Calculations on Ca2Rh3PdGa4 (space group P-4m2) with r²SCAN yield an energy width ΔE of the hyperbolic window of 0.00 eV and an absorptive part ε<sub>2</sub> of the interband dielectric function averaged from 800 to 2500 nm of 47. Calculations on Mg<sub>4</sub>Sn<sub>3</sub> (space group Immm, #71) with r²SCAN yield an energy width ΔE of the hyperbolic window of 0.00 eV and an absorptive part ε<sub>2</sub> of the interband dielectric function averaged from 800 to 2500 nm of 42. Calculations on Y<sub>3</sub>NiPd (space group C2/m, #12) with r²SCAN yield an energy width ΔE of the hyperbolic window of 0.00 eV and an absorptive part ε<sub>2</sub> of the interband dielectric function averaged from 800 to 2500 nm of 39. With r²SCAN, we obtain for TbCd<sub>3</sub> (space group P6<sub>3</sub>/mmc, #194) an energy width ΔE of the hyperbolic window of 0.00 eV and an absorptive part ε<sub>2</sub> of the interband dielectric function averaged from 800 to 2500 nm of 48. With r²SCAN, we obtain for Y<sub>3</sub>Rh<sub>2</sub>Cu (space group P4/mmm, #123) an energy width ΔE of the hyperbolic window of 0.00 eV and an absorptive part ε<sub>2</sub> of the interband dielectric function averaged from 800 to 2500 nm of 29. With r²SCAN, we obtain for Sr3Au8Sn3 (space group Pnnm) an energy width ΔE of the hyperbolic window of 0.00 eV and an absorptive part ε<sub>2</sub> of the interband dielectric function averaged from 800 to 2500 nm of 43. With r²SCAN, we obtain for La<sub>3</sub>Mg<sub>9</sub>Ag<sub>2</sub> (space group Immm, #71) an energy width ΔE of the hyperbolic window of 0.00 eV and an absorptive part ε<sub>2</sub> of the interband dielectric function averaged from 800 to 2500 nm of 48. With r²SCAN, we obtain for Zr2PdZn (space group P4/mmm) an energy width ΔE of the hyperbolic window of 0.00 eV and an absorptive part ε<sub>2</sub> of the interband dielectric function averaged from 800 to 2500 nm of 39. With r²SCAN, we obtain for Y<sub>5</sub>PdIn<sub>2</sub> (space group Pbam, #55) an energy width ΔE of the hyperbolic window of 0.00 eV and an absorptive part ε<sub>2</sub> of the interband dielectric function averaged from 800 to 2500 nm of 37. Calculations on Ca<sub>2</sub>Pt<sub>3</sub>CuSb<sub>4</sub> (space group P-4m2, #115) with r²SCAN yield an energy width ΔE of the hyperbolic window of 0.00 eV and an absorptive part ε<sub>2</sub> of the interband dielectric function averaged from 800 to 2500 nm of 31. With r²SCAN, we obtain for Ni<sub>2</sub>PtSe<sub>4</sub> (space group P-1, #2) an energy width ΔE of the hyperbolic window of 0.00 eV and an absorptive part ε<sub>2</sub> of the interband dielectric function averaged from 800 to 2500 nm of 31. With r²SCAN, we obtain for CuIn<sub>5</sub> (space group I4/mcm, #140) an energy width ΔE of the hyperbolic window of 0.00 eV and an absorptive part ε<sub>2</sub> of the interband dielectric function averaged from 800 to 2500 nm of 96. Calculations on La<sub>2</sub>YPt<sub>2</sub>AgIn<sub>3</sub> (space group Amm2, #38) with r²SCAN yield an energy width ΔE of the hyperbolic window of 0.00 eV and an absorptive part ε<sub>2</sub> of the interband dielectric function averaged from 800 to 2500 nm of 31. With r²SCAN, we obtain for ScPd<sub>2</sub>Ge<sub>3</sub> (space group I4/mmm, #139) an energy width ΔE of the hyperbolic window of 0.00 eV and an absorptive part ε<sub>2</sub> of the interband dielectric function averaged from 800 to 2500 nm of 39. With r²SCAN, we obtain for ordered CaNi<sub>2</sub>Sb<sub>1.5</sub>As<sub>0.5</sub> (space group P-4m2, #115) an energy width ΔE of the hyperbolic window of 0.00 eV and an absorptive part ε<sub>2</sub> of the interband dielectric function averaged from 800 to 2500 nm of 33. Calculations on Ti<sub>2</sub>Pt<sub>2</sub>In (space group P4<sub>2</sub>/mnm, #136) with r²SCAN yield an energy width ΔE of the hyperbolic window of 0.00 eV and an absorptive part ε<sub>2</sub> of the interband dielectric function averaged from 800 to 2500 nm of 44. Calculations on LaMn<sub>2</sub>Ni<sub>3</sub> (space group P6/mmm, #191) with r²SCAN yield an energy width ΔE of the hyperbolic window of 0.00 eV and an absorptive part ε<sub>2</sub> of the interband dielectric function averaged from 800 to 2500 nm of 34. Calculations on Ac2SI2 (space group R-3m) with r2SCAN+rVV10 yield an energy width ΔE of the hyperbolic window of 1.00 eV and an absorptive part ε<sub>2</sub> of the interband dielectric function averaged from 800 to 2500 nm of 17. Calculations on Sc<sub>5</sub>NiAl<sub>4</sub> (space group P4/mmm, #123) with r²SCAN yield an energy width ΔE of the hyperbolic window of 0.00 eV and an absorptive part ε<sub>2</sub> of the interband dielectric function averaged from 800 to 2500 nm of 26. Calculations on BaAl<sub>3</sub> (space group Pmma, #51) with r²SCAN yield an energy width ΔE of the hyperbolic window of 0.00 eV and an absorptive part ε<sub>2</sub> of the interband dielectric function averaged from 800 to 2500 nm of 34. Calculations on RhPt<sub>7</sub>B<sub>3</sub> (space group Cm, #8) with r²SCAN yield an energy width ΔE of the hyperbolic window of 0.00 eV and an absorptive part ε<sub>2</sub> of the interband dielectric function averaged from 800 to 2500 nm of 44. With r²SCAN, we obtain for Co5Ni3 (space group Cmmm) an energy width ΔE of the hyperbolic window of 0.00 eV and an absorptive part ε<sub>2</sub> of the interband dielectric function averaged from 800 to 2500 nm of 37. Calculations on La2Pt4Ga3 (space group Cmce) with r²SCAN yield an energy width ΔE of the hyperbolic window of 0.00 eV and an absorptive part ε<sub>2</sub> of the interband dielectric function averaged from 800 to 2500 nm of 44. Calculations on LaMgPt2Zn2 (space group P-3m1) with r²SCAN yield an energy width ΔE of the hyperbolic window of 0.00 eV and an absorptive part ε<sub>2</sub> of the interband dielectric function averaged from 800 to 2500 nm of 35. With r²SCAN, we obtain for Zn<sub>2</sub>Ga<sub>3</sub> (space group C2/m, #12) an energy width ΔE of the hyperbolic window of 0.00 eV and an absorptive part ε<sub>2</sub> of the interband dielectric function averaged from 800 to 2500 nm of 71. Calculations on MgPt<sub>3</sub>B (space group R-3m, #166) with r²SCAN yield an energy width ΔE of the hyperbolic window of 0.00 eV and an absorptive part ε<sub>2</sub> of the interband dielectric function averaged from 800 to 2500 nm of 29. With r²SCAN, we obtain for Nb5W4 (space group I4/mmm) an energy width ΔE of the hyperbolic window of 0.00 eV and an absorptive part ε<sub>2</sub> of the interband dielectric function averaged from 800 to 2500 nm of 39. With r²SCAN, we obtain for Sc<sub>3</sub>Ni<sub>7</sub>Al<sub>2</sub> (space group R-3m, #166) an energy width ΔE of the hyperbolic window of 0.00 eV and an absorptive part ε<sub>2</sub> of the interband dielectric function averaged from 800 to 2500 nm of 48. Calculations on HfZn2Ga5 (space group C2/m) with r²SCAN yield an energy width ΔE of the hyperbolic window of 0.00 eV and an absorptive part ε<sub>2</sub> of the interband dielectric function averaged from 800 to 2500 nm of 49. Calculations on SrMgGa (space group P4/nmm) with r²SCAN yield an energy width ΔE of the hyperbolic window of 0.19 eV and an absorptive part ε<sub>2</sub> of the interband dielectric function averaged from 800 to 2500 nm of 17. Calculations on Pt7SnSb2 (space group I4/mmm) with r²SCAN yield an energy width ΔE of the hyperbolic window of 0.00 eV and an absorptive part ε<sub>2</sub> of the interband dielectric function averaged from 800 to 2500 nm of 59. With r²SCAN, we obtain for Sr<sub>2</sub>PdCuAl<sub>4</sub> (space group Amm2, #38) an energy width ΔE of the hyperbolic window of 0.00 eV and an absorptive part ε<sub>2</sub> of the interband dielectric function averaged from 800 to 2500 nm of 30.